First-principles data

8H-SiC, -3% [0001] uniaxial strain
functional: HSE06+D4
computed band-gap energy: 2.4 eV
experimental value: unstrained SiC (8H, P63mc): band gap 2.86 eV (indirect, exciton gap)

BaPCl (No. 9), (001) in-plane biaxial strain of -2%
functional: HSE06@PBE
computed band-gap energy: 1.6 eV